Compound, Space group, System, Functional, Remark, Result
Al2PAs, R3m, -1.5% uniaxial strain along [0001], DFT (PBE), -, "total energy per atom referenced to zero strain 2.114 meV per atom; uniaxial stress (+ tensile, − compressive) -2.018 GPa"
NaCl-type silver chloride, -, "(111) biaxial strain, ε = +2.4%", MACE-MPA-0 (machine-learned potential), -, total energy per atom referenced to zero strain 2.478 meV per atom; average in-plane stress (tensile positive) 0.764 GPa
tetragonal TaNaSO2, "P4/mmm, No. 123", "(110) biaxial strain, ε = -1%", MACE-MPA-0+D3(BJ) (machine-learned potential), -, total energy per atom referenced to zero strain 2.459 meV per atom; average in-plane stress (tensile positive) -2.592 GPa
As2S3, -, "sheet, +2% uniaxial strain in its plane, at right angles to a shortest lattice vector, other dimensions held", PET-MAD-S 1.6 (machine-learned potential), -, "total energy per atom referenced to zero strain 0.807 meV per atom; σ2D (uniaxial, tensile positive) 0.240 N/m"
W2Mo, P-3m1, +1.5% biaxial strain in the (0001) plane, PET-MAD-S 1.6 (machine-learned potential), -, total energy per atom referenced to zero strain 8.661 meV per atom; average in-plane stress (tensile positive) 5.809 GPa
orthorhombic WHfO4, "Pmn2_1, No. 31", "(001) biaxial strain, ε = -1.2%", PET-OMat-S (machine-learned potential), doubtful: it relaxed to a cell whose proportions differ from the given one's by over 8%, total energy per atom referenced to zero strain 3.018 meV per atom; average in-plane stress (tensile positive) -3.223 GPa
orthorhombic CuYOS, "Pmm2, No. 25", "(001) biaxial strain, ε = +0.8%", MACE-MPA-0 (machine-learned potential), -, total energy per atom referenced to zero strain 1.242 meV per atom; average in-plane stress (tensile positive) 1.443 GPa
PbSnSSe, -, "sheet, +0.75% in-plane biaxial strain", PET-MAD-S 1.6 (machine-learned potential), -, total energy per atom referenced to zero strain 0.716 meV per atom; mean in-plane 2D stress (positive = tensile) 0.321 N/m
rhombohedral SnHfZn2O6, "R3, No. 146", "(10-10) biaxial strain, ε = -0.8%", DFT (PBE), -, total energy per atom referenced to zero strain 1.189 meV per atom; average in-plane stress (tensile positive) -2.013 GPa
tetragonal Pt5W2Ta3, "P4/mmm, No. 123", "(001) biaxial strain, ε = -0.75%", EAM (force field), doubtful: it relaxed to a cell whose proportions differ from the given one's by over 8%, total energy per atom referenced to zero strain 1.178 meV per atom; average in-plane stress (tensile positive) -1.572 GPa
monoclinic Ti2WHfSi4, "Pm, No. 6", "(010) biaxial strain, ε = +3%", SevenNet-l3i5 (machine-learned potential), -, total energy per atom referenced to zero strain 14.85 meV per atom; average in-plane stress (tensile positive) 4.931 GPa
Mg2Zn3O5, R3m, "-2.4% biaxial strain in the (0001) plane, other dimensions held", rigid-ion Morse (force field), -, total energy per atom referenced to zero strain 14.38 meV per atom; average in-plane stress (tensile positive) -8.576 GPa
monoclinic ordered Hf0.5Zr0.5Se2, "C2/m, No. 12", under +6.75% shear between [010] and [001], PET-OMat-S+D3(BJ) (machine-learned potential), -, total energy per atom referenced to zero strain 15.71 meV per atom; shear stress τ 3.081 GPa
monoclinic ordered Ga1.5Al0.5O3, "Cm, No. 8", "(010) biaxial strain, ε = -1.5%", GFN1-xTB (tight binding), -, total energy per atom referenced to zero strain 3.970 meV per atom; average in-plane stress (tensile positive) -3.910 GPa
rutile germanium dioxide, -, "(001) biaxial strain, ε = -1%", PET-MAD-S 1.6 (machine-learned potential), -, total energy per atom referenced to zero strain 2.309 meV per atom; average in-plane stress (tensile positive) -4.062 GPa
Na4Au2SbAs, Amm2, "+1.5% biaxial strain in the (100) plane, other dimensions held", PET-OMAD-S (machine-learned potential), -, total energy per atom referenced to zero strain 2.043 meV per atom; average in-plane stress (tensile positive) 0.908 GPa
trigonal lanthanum lutetium oxide, "P3m1, No. 156", "(0001) biaxial strain, ε = -1.2%", PBE+D3(BJ), -, total energy per atom referenced to zero strain 3.591 meV per atom; average in-plane stress (tensile positive) -3.347 GPa
monoclinic B6N5P, "Cm, No. 8", +2% biaxial (010) strain at constant perpendicular cell length, MACE-MPA-0 (machine-learned potential), -, total energy per atom referenced to zero strain 12.85 meV per atom; average in-plane stress (tensile positive) 14.31 GPa
tetragonal ordered Cd0.8Hg0.2S, "I-4m2, No. 119", under +3% shear between [100] and [001], PET-OMat-S (machine-learned potential), -, total energy per atom referenced to zero strain 1.918 meV per atom; shear stress τ 0.772 GPa
BiSb3S3Te3, -, "sheet, +1.5% in-plane biaxial strain", DFT (PBE), -, total energy per atom referenced to zero strain 2.511 meV per atom; mean in-plane 2D stress (positive = tensile) 1.011 N/m
orthorhombic SnNiAg2, "Pmm2, No. 25", +4.5% biaxial (001) strain at constant perpendicular cell length, SevenNet-l3i5 (machine-learned potential), -, total energy per atom referenced to zero strain 42.13 meV per atom; average in-plane stress (tensile positive) 7.526 GPa
orthorhombic CdPb3SeTe3, "Pmmm, No. 47", [010] axis strained uniaxially by -1.2%, GFN1-xTB (tight binding), -, "total energy per atom referenced to zero strain 2.974 meV per atom; uniaxial stress (+ tensile, − compressive) -2.947 GPa"
trigonal GaCaLiAs2, "P3m1, No. 156", "(0001) biaxial strain, ε = -2.4%", PBE+D3, -, total energy per atom referenced to zero strain 9.051 meV per atom; average in-plane stress (tensile positive) -2.997 GPa
rhombohedral Al2YLaO6, "R32, No. 155", [0001] axis strained uniaxially by -2%, DFT (r2SCAN), -, "total energy per atom referenced to zero strain 5.252 meV per atom; uniaxial stress (+ tensile, − compressive) -7.801 GPa"